slab of Si(111) whose top-layer atoms are each capped with one H, etch step (*Si)SiBr3 + H(g) → *Si• + SiHBr3(g) (H• breaking the last Si-Si back bond), cell area 1.15 nm² by rev-vdW-DF2//r²SCAN+rVV10 (remark: r2SCAN+rVV10 missed its lab check on barriers; for an etchant aimed at that atom, though a free one may go elsewhere; no saddle was found; semilocal DFT tends to lower or remove radicals' barriers) → overall activation barrier including desorption (largest uphill energy difference from any state to a later one) 0.37 eV